DFT results

According to GGA-PBE, HfTiO4 (space group I-4m2) has a ⟨ε∞⟩ of 5.387, an isotropically averaged refractive index n(λ → ∞) of 2.321 and a birefringence (ne − no) of -0.146. Measurements on HfTiO4 (orthorhombic, Pbcn) find a refractive index of 2.2 (film, at 550 nm, annealed, XPS Hf:Ti 0.38:0.62).

According to GGA-PBE, GaIn5P6 (space group P31m, trigonal) (remark: doubtful) has a ⟨ε∞⟩ of 11.04.

At the PBE+D3 level, ordered Ge0.5Si0.5O2 (space group C222_1, orthorhombic) (uniaxially strained by +2% along [001]) shows a ⟨ε∞⟩ of 2.539 and an isotropically averaged refractive index n(λ → ∞) of 1.593.

At the GGA-PBEsol level, zinc-blende GaN (space group F-43m) shows a ⟨ε∞⟩ of 5.943, an isotropically averaged refractive index n(λ → ∞) of 2.438 and a birefringence (ne − no) of 0.000. In the lab, it shows an electronic permittivity of 5.35 (zinc blende, single crystal, 300 K) and a refractive index of 2.3 (sphalerite, 298 K, average between LO phonon and gap (n infinity)).